DFT results

According to r2SCAN ΔSCF, an O atom (neighbours Ga at 1.81 Å (which has 4 O), In at 2.10 Å (5 O), In at 2.16 Å (6 O)) in amorphous In-Ga-Zn oxide (In:Ga:Zn = 5:1:3) (defect-free, quenched sample 5) (remark: not checked against measurements; a learned potential made the glass) has a core-level O 1s binding-energy shift (relative to its element's mean in the defect-free film) of 0.18 eV.
According to DD-PBE0 on HSE06 geometries, Mg on Ge's site in diamond-cubic Ge in Fd-3m (at the measured lattice, charge -1, spin 1/2, about Cs symmetry, nucleus: Ge with 4 Ge at 2.42 to 2.45 Å, 2.42 Å from the atom with the most spin) (remark: not fully relaxed; probably depends on the cell's size; sensitive to the k-mesh) has a net spin on the atom (in its Voronoi cell) of 0.012 electrons.
At the ωB97M-V/SMD//B3LYP-D4 level, the first intermediate in the aqueous cleavage of the B-O bond of B(OH)2-OSi(OH)3 (a cluster model of borosilicate glass) by acid hydrolysis with H3O⁺ (4 further explicit waters, etchant at 1 mol/L, associative path; at this point: adduct) shows a B-O Wiberg bond order (bond to the leaving group) of 0.81, an intrinsic atomic orbital charge on the central B of 0.91 e and an intrinsic atomic orbital charge on the leaving O of -0.90 e.
At the HSE06 level, Sb on N's site in wurtzite AlN in P63mc (net spin 2 μB at charge +2 and 1 μB at charge +1) (remark: the spin is unsure; such values missed their lab check) shows an emission width at 0 K (electron capture at charge +2) of 0.50 eV and an emission width at 0 K (hole capture at charge +1) of 0.48 eV.
At the r2SCAN+rVV10 level, the reaction Hf(dmae)3* + F* → Hf vacancy + HfF(dmae)3(g) (dmae = 2-dimethylaminoethoxide) at a top Hf atom (originally bonded to 6 F) on HfF4(100) (1.52 nm² cell) (remark: not checked against measurements; a state may be metastable) shows a desorption energy of the etch product of 4.49 eV.
According to DD-r2SCAN + one-dimensional multiphonon theory with HSE06 coupling, Li on Zn's site next to Sn on In's site in InGaZnO4 in P2/m (with its cations ordered, on the In site with 6 O neighbours at a mean 2.19 Å, net spin 2 μB at charge +2 and 1 μB at charge +1) (remark: the pair isn't bound at some charges; from an extrapolated curve; such values missed their lab check badly, and real capture can be far faster) has a direct multiphonon capture cross-section at 300 K (hole capture at charge +1) of 7.1e-19 cm².
At the rev-vdW-DF2 level, SiFN(CH3)2(ads) → SiN(CH3)2(ads) + F(ads) on clean Si-terminated ZrSi2(021), axes c < a < b (remark: this method missed its lab check; the barrier may be too low, as DFT didn't follow the whole path) shows an activation barrier from the adsorbed reactant of 0.49 eV.
According to HSE06, Bi at a substitutional site paired with a Si interstitial in silicon-I (total magnetic moment 1 μB for q = +2 and 0 μB for q = +1, metastable configuration at q = +1) (remark: one charge is never the lowest (negative U); it has rearranged away from the named sites; the pair isn't bound at some charges; from an extrapolated curve; such barriers missed their lab check, and real ones can be far lower) has a classical capture barrier from the configuration-coordinate curves (hole capture at charge +1) of 0.02 eV.
At the HSE06-D3(BJ)//r2SCAN+rVV10 level, a neutral Y atom on Al's site in H-covered AlN(0001) surface (three in four outer atoms covered by H, A = 1.00 nm²) (remark: r2SCAN+rVV10 missed its lab check; includes a rearrangement of the surface) shows a segregation energy from the fifth atomic layer to the top atomic layer (a covered site) (negative if favourable) of -2.60 eV, a segregation energy from the fifth atomic layer to the top atomic layer (a threefold site) (negative if favourable) of -2.59 eV and a segregation energy from the fifth atomic layer to the third atomic layer (negative if favourable) of 0.18 eV.
According to r2SCAN, an O atom (bonded to 2 Ga and 1 Zn; 2.91 Å from the defect) at interstitial H (charge -1; as H on metal; nearest metals Ga at 1.5 Å, Ga at 2.6 Å, Ga at 2.8 Å, Ga at 3.1 Å and Zn at 3.1 Å) in amorphous gallium zinc oxide with an atomic Ga:Zn ratio of 2:1 (remark: not checked against measurements; a learned potential made the glass; usually not the lowest form at this charge; includes a lasting rearrangement of the glass; without the cell's charged background, about 0.2 eV higher per unit of positive charge; with the core hole its sign may differ) has an initial-state O 1s binding-energy shift (relative to its element's mean in the defect-free film) of 0.04 eV and an initial-state O 1s binding-energy shift (relative to the same atom without the defect) of -0.18 eV.
According to transition-state theory on r2SCAN+rVV10, one H2 molecule in amorphous As2Se3 (at one cell's bottleneck, centred 1.98 Å from the nearest atom of the undisturbed glass, closest contact H to Se 2.56 Å) (remark: not checked against measurements; a learned potential made the glass; uncertain by an order of magnitude or more; a real film may be far more permeable) has a log10 of the permeability in mol/(m s Pa) (that cell's, dilute gas, 25 °C) of -23.4, a log10 of the permeability in mol/(m s Pa) (that cell's, dilute gas, 200 °C) of -19.5 and a log10 of the permeability in mol/(m s Pa) (that cell's, dilute gas, 400 °C) of -17.5.
According to LDA, perovskite SrTiO3 with 4 Ba for Sr and 4 Zr for Ti in 8 formula units (one quasi-random cell, stress-free, space group P1, pseudocubic axes a ≤ b ≤ c, single domain at 0 K and fixed strain) (remark: the same calculation in r2SCAN+rVV10 missed its lab check; the cell is polar, so this may be a frozen ferroelectric's response; omits the quantum motion that keeps real SrTiO3 non-polar) has a lowest principal static permittivity of 54.4, a middle principal static permittivity of 62.2 and a highest principal static permittivity of 74.1.
According to r2SCAN on HSE06 geometries, a substitutional Sb impurity at the Sn site paired with a Sn vacancy in rutile tin dioxide in P4_2/mnm, #136 (charge -2, spin 1/2, about C1 symmetry, nucleus: O with 2 Sn at 2.06 to 2.09 Å, with the most spin) (remark: not fully relaxed) has a quadrupole coupling eQVzz/h of ¹⁷O of -12.8 MHz and a net spin on the atom (in its Voronoi cell) of 0.840 electrons.
At the HSE06 ΔSCF on r2SCAN geometries level, a substitutional Ga impurity at the Ge site paired with H at an interstitial site in rutile germanium dioxide in P4_2/mnm, #136 (charge 0, atom: Ga with 6 O at 1.88 to 2.06 Å, part of the defect) (remark: such values missed their lab check, which had only other elements) shows a core-level Ga 2p binding-energy shift (relative to Ga on Ge's site at charge -1) of 0.63 eV.
At the r2SCAN level, a substitutional La impurity at the Zr site paired with a substitutional Si impurity at the Hf site in ordered Hf0.5Zr0.5O2 in Pc, #7 (polar orthorhombic phase, Hf and Zr in alternate (001) planes, charge -1, C1 symmetry, local vibrational mode: the 2nd highest of 3) (remark: its lab check passed, but had no case like this; may lie within the host's longitudinal optical band) shows an isotope shift of the harmonic wavenumber (³⁰Si in place of ²⁸Si at the defect's Si) of -6.8 cm-1 and an isotope shift of the harmonic wavenumber (¹⁸O in place of ¹⁶O at an O 1.68 Å from the defect's Si) of -9.3 cm-1.
At the r2SCAN level, C migration by the interstitial mechanism in Ta in P42/mnm (at the highest saddle for diffusion in three dimensions, C next to 5 Ta) (remark: rough, from a coarse k-mesh) shows a relaxation volume of 7.5 Å³.
According to TASK, a Ge vacancy near the interface of coherently strained Si0.5Ge0.5 on a Si(001) substrate (2.1-Å depth into Si0.5Ge0.5 relative to interface 1, bonded to 4 Si atoms) (remark: one site in one model; shallow levels aren't counted; a nearby site is lower; a lower state of another sort isn't counted) has a stable charge with the Fermi level at the VBM of Si0.5Ge0.5 of 0.00 e and a stable charge with the Fermi level at the CBM of Si0.5Ge0.5 of -2 e.
At the rev-vdW-DF2 level, acetylacetonate loss Ir(acac)(CO)2* → Ir(CO)2* + acac* over Ir(211) carrying a preadsorbed Si layer of 2.2 per nm² (1.82 nm² cell, acac: acetylacetonate) (remark: this method missed its lab check on clean surfaces' barriers; the saddle has no imaginary mode on a rigid slab) shows an activation barrier from the adsorbed reactant of 0.75 eV and an energy of the transition state relative to the gas-phase reactant of -2.63 eV.
At the r2SCAN level, Cl migration along the Σ9 (114)[1-10] symmetrical tilt grain boundary in fcc Cu (remark: this method missed its lab check) shows a segregation energy from its most stable site in bulk Cu (negative if bound) of -0.56 eV.
According to HSE06, a substitutional W impurity at the Hf site paired with an O vacancy in monoclinic hafnium oxide (charge -1, spin 3/2, on the O site with 3 Hf at a mean 2.08 Å, about C1 symmetry, nucleus: W with 5 O at 2.02 to 2.68 Å, part of the defect and with the most spin) (remark: transition-metal guests' couplings missed their lab check; the orbital term is left out, and may be large; the isotropic part lacks core polarization; in a test radical the isotropic part was over 25% off the all-electron value) has an axial ¹⁸³W hyperfine coupling b (A∥ = a + 2b) of 2.09 MHz.
According to HSE06 ΔSCF on r2SCAN geometries, an In atom (neighbours O at 2.05, 2.05, 2.15, 2.24 and 2.28 Å; nearest metal Zn at 3.06 Å) in a-InGaZnO (In:Ga:Zn = 2:1:3) (quenched sample no. 4, free of defects) (remark: not checked against measurements; a learned potential made the glass) has a core-level In 3d binding-energy shift (relative to its element's mean in the defect-free film) of 0.16 eV.
At the HSE06 on r2SCAN geometries level, a Zn atom (bonded to 4 O at 1.89 to 2.44 Å) in a-InGaZnO (In:Ga:Zn = 1:2:1) (quenched sample no. 6, free of defects) (remark: such values missed their lab check; a learned potential made the glass) shows a quadrupole coupling C_Q of ⁶⁷Zn of 40.8 MHz.
At the RPBE//rev-vdW-DF2 level, loss of one Cl from adsorbed Mo((CH3)3CN)2Cl2 to give adsorbed Mo((CH3)3CN)2Cl and an adsorbed Cl atom on Mo(110) carrying 11.4 H per nm² (in-plane cell area 1.75 nm²) (remark: the barrier may be too high, as the path starts above the reactants' lowest state) shows an activation barrier from the adsorbed reactant of 0.60 eV and an energy of the transition state relative to the gas-phase reactant of -0.28 eV.
According to r2SCAN-D4//ωB97X-D3(BJ), the gas-phase ligand exchange BBr3 + BCl3 → BBr2Cl + BBrCl2 (remark: not checked against measurements) has a reaction enthalpy at 298 K of 0.3 kJ/mol.
At the RPBE on r2SCAN geometries level, La on Ta's site in TaC in Fm-3m (rich limits set by the pure elements or spontaneous vacancies, ignoring other compounds) (remark: not checked against measurements) shows a solution energy (Ta-rich, La from bulk La) of 3.04 eV and a solution energy (C-rich, La from bulk La) of 2.63 eV.
At the r2SCAN level, an O atom (bonded to 2 In and 1 Ga; 2.95 Å from the defect) at interstitial H (charge -1; as H on metal; nearest metals Zn at 1.8 Å, In at 1.8 Å, Zn at 3.2 Å, Ga at 3.4 Å and Ga at 3.7 Å) in a-InGaZnO (In:Ga:Zn = 4:1:1) (remark: not checked against measurements; a learned potential made the glass; usually not the lowest form at this charge; includes a lasting rearrangement of the glass; without the cell's charged background, about 0.2 eV higher per unit of positive charge; with the core hole its sign may differ) shows an initial-state O 1s binding-energy shift (relative to its element's mean in the defect-free film) of 0.14 eV and an initial-state O 1s binding-energy shift (relative to the same atom without the defect) of 0.06 eV.
At the rev-vdW-DF2 level, Mo(C6H6)2 adsorbed on Ru(0001), with a quarter layer of O in hcp hollows (2×2) (coverage 0.99 per nm², intact) (remark: not checked against measurements; partly dissociated, with a bond stretched by over 18%; at best metastable, as a reacted form is lower in r2SCAN+rVV10; a bond of the surface opens) shows an adsorption energy (negative if bound) of -1.69 eV.
According to r2SCAN on r2SCAN+rVV10 geometries, Zr-doped 180° (110) domain wall (Zr on the Hf site) in the polar orthorhombic Pca2_1 phase of HfO2 (reversed-tetragonal wall with registered polar layers, Q = 0, defect located at (0, 0, 0) in the non-polar parent's cell, one defect per 73 Å² of domain wall) (remark: not checked against measurements) has a binding energy to the wall (positive if they attract) of 0.000 eV and a size of its energy difference between the two domains of 0.002 eV.
According to r2SCAN, an O atom (bonded to 4 In; 3.08 Å from the defect) at interstitial H (charge -1; as H on metal; nearest metals In at 1.9 Å, In at 2.1 Å, In at 2.9 Å, In at 3.3 Å and In at 3.4 Å) in a-In2O3 (remark: not checked against measurements; a learned potential made the glass; usually not the lowest form at this charge; without the cell's charged background, about 0.2 eV higher per unit of positive charge; with the core hole its sign may differ) has an initial-state O 1s binding-energy shift (relative to its element's mean in the defect-free film) of -0.05 eV and an initial-state O 1s binding-energy shift (relative to the same atom without the defect) of 0.06 eV.
At the DD-r2SCAN level, a vacancy of Ti in rutile TiO2 in P42/mnm (net spin 0 μB at charge -2 and 1 μB at charge -3, in a metastable form at charge -3) (remark: one charge is never the lowest (negative U); depends on the cell's size; the host also self-traps holes; such values missed their lab check) shows a vertical emission energy if radiative (hole capture at charge -3) of 2.14 eV and a vertical photoionization energy (hole release from charge -2) of 3.45 eV.
According to r2SCAN, Ga_i migration in titanium nitride in Fm-3m, #225 (remark: not checked against measurements) has a migration barrier (in all three dimensions) of 1.40 eV and a solution energy at the highest saddle (against bulk Ga) of 11.95 eV.
At the HSE06 level, V_Al-mediated Hf_Al diffusion in theta-alumina in C2/m, #12 (path: the lowest for long-range travel along one line, charge -2) (remark: not checked against measurements) shows a migration barrier of 2.47 eV.